{"compound": "hexagonal chromium(III) nitride (CrN)", "space_group": "P6_3/mmc", "method": "r2SCAN meta-GGA", "states at the Fermi level per eV per atom of its element (Cr 3d)": 0.19, "states at the Fermi level per eV per atom of its element (N 2p)": 0.035}
{"compound": "monoclinic AgAu6Sn2", "space_group": "C2/m", "method": "r2SCAN meta-GGA", "states at the Fermi level per eV per atom of its element (Ag 4d)": 0.058, "states at the Fermi level per eV per atom of its element (Au 5d)": 0.088, "states at the Fermi level per eV per atom of its element (Sn 5s)": 0.10, "states at the Fermi level per eV per atom of its element (Sn 5p)": 0.50}
{"compound": "monoclinic LaPdGe3", "space_group": "P2/m", "method": "r2SCAN meta-GGA", "states at the Fermi level per eV per atom of its element (La 5d)": 0.51, "states at the Fermi level per eV per atom of its element (La 4f)": 0.074, "states at the Fermi level per eV per atom of its element (Pd 4d)": 0.16, "states at the Fermi level per eV per atom of its element (Ge 4s)": 0.032, "states at the Fermi level per eV per atom of its element (Ge 4p)": 0.23}
{"compound": "tetragonal La2Ag", "space_group": "I4/mcm", "method": "r2SCAN meta-GGA", "states at the Fermi level per eV per atom of its element (La 5d)": 1.37, "states at the Fermi level per eV per atom of its element (La 4f)": 0.12, "states at the Fermi level per eV per atom of its element (Ag 4d)": 0.044}
{"compound": "orthorhombic Y6Co2Bi", "space_group": "Immm", "method": "r2SCAN meta-GGA", "states at the Fermi level per eV per atom of its element (Y 4d)": 0.55, "states at the Fermi level per eV per atom of its element (Co 3d)": 0.36, "states at the Fermi level per eV per atom of its element (Bi 6s)": 0.016, "states at the Fermi level per eV per atom of its element (Bi 6p)": 0.068}
{"compound": "monoclinic CaCoP", "space_group": "C2/m", "method": "r2SCAN meta-GGA", "states at the Fermi level per eV per atom of its element (Ca 3d)": 0.16, "states at the Fermi level per eV per atom of its element (Co 3d)": 0.75, "states at the Fermi level per eV per atom of its element (P 3p)": 0.26}
{"compound": "Sr5CaBi4", "space_group": "C2/m", "method": "r²SCAN+rVV10", "states at the Fermi level per eV per atom of its element (Sr 4d)": 0.008, "states at the Fermi level per eV per atom of its element (Ca 3d)": 0.005, "states at the Fermi level per eV per atom of its element (Bi 6s)": 0.001, "states at the Fermi level per eV per atom of its element (Bi 6p)": 0.031}
{"compound": "trigonal CoPd2Te6", "space_group": "P-31m", "method": "r²SCAN+rVV10", "states at the Fermi level per eV per atom of its element (Co 3d)": 0.33, "states at the Fermi level per eV per atom of its element (Pd 4d)": 0.21, "states at the Fermi level per eV per atom of its element (Te 5s)": 0.023, "states at the Fermi level per eV per atom of its element (Te 5p)": 0.34}